We ran PBE0-D3(BJ)//ωB97X-D3(BJ) on gaseous TeEtF (name: ethylfluorotellurium) (remark: not checked against measurements) and found that its vertical ionization energy is 8.32 eV, its adiabatic ionization energy is 8.25 eV, its vertical electron affinity is 0.31 eV, its adiabatic electron affinity is 1.00 eV and its anion vertical detachment energy is 1.91 eV.
When CH3O(ads) → CH3(ads) + O(ads) on Al3Sc(111) with mixed Al/Sc termination is calculated with harmonic transition-state theory on optB88-vdW//rev-vdW-DF2 (remark: the same calculation in rev-vdW-DF2 missed its lab check on barriers), the log10 of the forward rate constant in s⁻¹ (200 °C) is 4.9, the log10 of the forward rate constant in s⁻¹ (300 °C) is 6.5, the log10 of the forward rate constant in s⁻¹ (400 °C) is 7.7 and the log10 of the backward rate constant in s⁻¹ (300 °C, per site at unit coverages) is -6.2.
When the gas-phase reaction Al(CH3CH(CH2)CH3)2(dmap) → AlH(CH3CH(CH2)CH3)(dmap) + CH3C(CH2)CH3 (dmap: 1-dimethylamino-2-propoxide) is calculated with r2SCAN+rVV10//PBE0-D3(BJ) (remark: the same calculation in ωB97M-V missed its lab check), the reaction enthalpy at 298 K is 104.2 kJ/mol.
We ran r2SCAN+rVV10//rev-vdW-DF2 on adsorbed CHNH2 on Ni/Si-terminated NiSi(111) (remark: the same calculation in rev-vdW-DF2 missed its lab check) and found that its formation energy (against CH4(g), NH3(g) and H2(g)) is 0.34 eV.
When the reaction HF(g) → HF(surface, split or whole) on Si(110):H with one H on every top-layer Si atom, after uptake of 4.8 HF per nm² (in-plane supercell area: 1.25 nm2) is calculated with r2SCAN+rVV10 (remark: this method missed its lab check on metals; a rebuilt layer, which a real surface needn't reach), the mean reaction energy (from zero up to this coverage) is -1.18 eV and the mean reaction energy (from 3.2 per nm² up to this coverage) is -1.40 eV.
When a C atom (bonded to 2 H, C and Al; one of 2 alike) of intact adsorbed AlEt3 on bare TiN(100) (coverage 0.86 per nm²) is calculated with PBEsol ΔSCF on r2SCAN+rVV10 geometries (remark: its lab check passed, but had no case like this; the hole is probably overscreened in this small cell), the core-level C 1s binding energy (from the Fermi level, calibrated to one measured line) is 284.51 eV.
We ran r2SCAN+rVV10 on the etch step *OH + *OH → *O + H2O(g) (H2O forming from OH and a neighbouring OH; once the site has reacted with 2 HCl) on clean NiO(100) surface (in-plane supercell area: 1.38 nm2) (remark: not checked against measurements; no Hubbard U; the initial surface may have a lower form) and found that its reaction energy (to the separated products) is 1.23 eV and its reaction energy (to the adsorbed products, before desorption) is 1.19 eV.
When an O–P defect pair (O_C–P_Si) in 4H-SiC (4H polytype, charge +1, on the Si site with 4 C at 1.88 to 1.89 Å and the C site with 4 Si at 1.88 to 1.90 Å, atom: C with 1 P at 1.85 Å and 3 Si at 1.87 to 1.91 Å, 1.9 Å from the defect) is calculated with HSE06 ΔSCF on r2SCAN geometries (remark: such values missed their lab check), the core-level C 1s binding-energy shift (relative to the same site in the perfect crystal) is 0.75 eV and the core-level C 1s binding-energy shift (relative to the mean over C's sites in the perfect crystal) is 0.72 eV.
We ran PBEsol on r2SCAN geometries on the model's only Pt atom bonded to eight Pt and one O in the electrode in a stack of pair of Pt(111) electrodes separated by amorphous HfO2 (remark: atoms' shifts narrowly missed their lab check; one small model of the interface; the stack has a lower, rebuilt form) and found that its initial-state Pt 4f binding-energy shift (relative to the mean line inside the electrode) is 0.00 eV.
We ran PBEsol on La,F-codoped t-Hf0.5Zr0.5O2 (P42/nmc) with 6.25% La on the cation sublattice and 3.12% F on the anion sublattice (zero pressure, one Hf15Zr15La2O62F2 SQS) (remark: not checked against measurements) and found that its shortest edge of the pseudocubic cell is 5.095 Å, its middle edge of the pseudocubic cell is 5.113 Å and its longest edge of the pseudocubic cell is 5.203 Å.
We ran LAK with a full core hole on r2SCAN geometries on an O atom (of a hydroxyl; neighbours Ga at 1.99 Å (which has 4 O), Zn at 2.03 Å (4 O), Zn at 2.15 Å (4 O); H at 0.969 Å; 0.97 Å from the defect) at interstitial H (charge +1; as a hydroxyl; nearest metals Ga at 2.4 Å, Zn at 2.4 Å, Zn at 2.6 Å, Ga at 3.2 Å and Zn at 3.4 Å) in amorphous In-Ga-Zn-O (In:Ga:Zn = 1:3:6) (1 eV line broadening, absolute energy scale set by the measured peak of ZnO) (remark: not checked against measurements; a learned potential made the glass) and found that its peak cross-section of the O K-edge absorption (1st of 4 peaks) is 1.10 Mb, its peak cross-section of the O K-edge absorption (2nd of 4 peaks) is 1.09 Mb, its peak cross-section of the O K-edge absorption (3rd of 4 peaks) is 1.04 Mb and its peak cross-section of the O K-edge absorption (4th of 4 peaks) is 0.49 Mb.
We ran PBE0-D3(BJ)//ωB97X-D3(BJ) on the gas-phase dissociative electron attachment e⁻ + W(NtBu)2(NMe2)2 → W(NtBu)2(NMe2)⁻ + NMe2 (remark: not checked against measurements) and found that its thermochemical threshold energy at 0 K is 2.53 eV.
When ZrPtGa in P-62c (at the r2SCAN equilibrium geometry) is calculated with r2SCAN+SOC + Boltzmann transport with a constant mean free path (remark: the same calculation in r2SCAN missed its lab check; so anisotropic that a polycrystal's value can lie far from the mean), the ordinary weak-field Hall coefficient at 295 K (negative if electron-like) (field along a) is -4.89 ×10⁻¹⁰ m³/C, the ordinary weak-field Hall coefficient at 295 K (negative if electron-like) (field along c) is 11.9 ×10⁻¹⁰ m³/C and the ordinary weak-field Hall coefficient at 295 K (negative if electron-like) (averaged over directions) is 0.692 ×10⁻¹⁰ m³/C.
We ran r2SCAN + transition-state theory on H_i in amorphous InGaZnO4 with a low mass density of 5.24 g/cm³ (sample #2, 168 atoms) (remark: a learned potential made the glass; the activation energy is too high, to judge by measurements) and found that its log10 of the defect's diffusivity in cm²/s (at 100 °C, Fermi level at the conduction band minimum, with trapping at charge -1) is -15.6, its log10 of the defect's diffusivity in cm²/s (at 200 °C, Fermi level at the conduction band minimum, with trapping at charge -1) is -12.9, its log10 of the defect's diffusivity in cm²/s (at 300 °C, Fermi level at the conduction band minimum, with trapping at charge -1) is -11.1 and its log10 of the defect's diffusivity in cm²/s (at 400 °C, Fermi level at the conduction band minimum, with trapping at charge -1) is -9.9.
When the reaction HfCl4 → HfCl3* + Cl* at a full inhibitor layer of acetic acid (bound by AcOH → C2H3O2* + ½ H2; 7.6 per nm²) on clean Ru(0001) (A = 1.57 nm², P = 10 Pa) is calculated with transition-state theory on optB88-vdW//r2SCAN+rVV10 (remark: not checked against measurements; the inhibitors move aside, over an unknown barrier; the product can fall back, so it assumes a further step that takes 1 s; with estimated vibrations), the log10 of the net rate per site in s⁻¹, ignoring competing reactions (150 °C) is -25.5, the log10 of the net rate per site in s⁻¹, ignoring competing reactions (250 °C) is -23.1 and the log10 of the net rate per site in s⁻¹, ignoring competing reactions (350 °C) is -21.5.
When a slab model of the orthorhombic Pca21 ZrO2 (101) surface (free-standing, 8 cation layers) (NH-for-O substitution on both sides, 3 per side per 37 Å² cell, polar c-axis, sides named by the as-cut polarization direction) is calculated with r2SCAN+rVV10 (remark: not checked against measurements), the energy of the crystal that it was cut from relative to the bulk monoclinic (P21/c) phase is 34.8 meV per cation.